Calculated properties

Q: What does r2SCAN+U give for Ba2Ti5O9 (Pmm2, orthorhombic)?
A: The maximum atomic magnetic moment μ_max is 0.68 μ_B, the magnetic polarization J is 0.00 T and the ferromagnetic stabilization energy relative to the lowest competing magnetic order is -50 meV per magnetic atom.

Q: What does PBEsol give for the (21-30) surface of wurtzite HgS (P63mc)?
A: The surface energy is 0.20 J m-2.

Task: estimate the OFR2 result for Ni7Pd3 (C2/m).
Answer: total magnetic moment per atom 0.61 Bohr magnetons per atom

Task: estimate the r2SCAN result for CuSn2As3 (Cc, monoclinic).
Answer: bulk modulus B0 63 GPa